Calculated properties

| Compound | Symmetry | Method | Result |
|---|---|---|---|
| ordered Hg₀.₂₅Cd₀.₇₅Se | Pmn2₁, orthorhombic | HSE06 | calculated Eg^dir 1.14 eV; calculated band gap in the presence of spin-orbit coupling 1.01 eV; calculated minimum vertical band gap in the presence of SOC 1.01 eV |
| Cs2 Sb2 Ti1 | Ibam, orthorhombic | r2SCAN+rVV10 | calculated Eg^dir 0.35 eV; calculated band gap in the presence of spin-orbit coupling 0.33 eV |
| C1 Cs1 N5 | P2₁/c, monoclinic | r2SCAN | calculated Eg^dir 2.41 eV |
| Fe2 Mo1 P12 | Pbcn, orthorhombic | HSE06 | calculated Eg^dir 1.02 eV; calculated band gap in the presence of spin-orbit coupling 0.64 eV |
| Cl6 Co1 Ni1 Rb1 | P312, trigonal | r2SCAN+U+rVV10 | calculated Eg^dir 2.24 eV |
| Ag1 Cl4 Cu2 Li1 | I4̄2m, tetragonal | r2SCAN | calculated Eg^dir 1.40 eV |
| Tl2ReCl4F2 | C2/m | HSE06 | calculated Eg^dir 2.85 eV |
| Ba2 O6 Tc1 Th1 | Fm3̄m, cubic | r2SCAN | calculated Eg^dir 1.77 eV; calculated band gap in the presence of spin-orbit coupling 1.44 eV |
| In2SnS4 | Cmcm | r2SCAN | calculated Eg^dir 1.08 eV; calculated band gap in the presence of spin-orbit coupling 0.33 eV |
| BaGeSe3 | P21/c | HSE06 | calculated Eg^dir 2.61 eV; calculated band gap in the presence of spin-orbit coupling 2.50 eV |
| ordered In₀.₅Ga₀.₅Br | P2₁/m, monoclinic | HSE06 | calculated Eg^dir 1.75 eV; calculated band gap in the presence of spin-orbit coupling 1.37 eV |
| BaSiO3 | P212121 | GW (G0W0 from r2SCAN) | calculated Eg^dir 7.68 eV; quasiparticle residue at the top of the valence band 0.79; quasiparticle weight at the conduction band minimum 0.87; calculated band gap in the presence of spin-orbit coupling 7.57 eV; calculated minimum vertical band gap in the presence of SOC 7.68 eV |
| double half-Heusler Ti₂FeNiSb₂ | - | HSE06 | calculated Eg^dir 1.36 eV; calculated band gap in the presence of spin-orbit coupling 1.02 eV; calculated minimum vertical band gap in the presence of SOC 1.34 eV |
| Bi2 K4 O5 | P1̄, triclinic | HSE06 | calculated Eg^dir 3.79 eV; calculated band gap in the presence of spin-orbit coupling 3.70 eV; calculated minimum vertical band gap in the presence of SOC 3.71 eV |
| Ca2 Ni1 O6 Ta1 | P2₁/m, monoclinic | HSE06 | calculated Eg^dir 0.69 eV |
| TaOI2Br | C2/m | HSE06 | calculated Eg^dir 1.97 eV; calculated band gap in the presence of spin-orbit coupling 1.87 eV; calculated minimum vertical band gap in the presence of SOC 1.87 eV |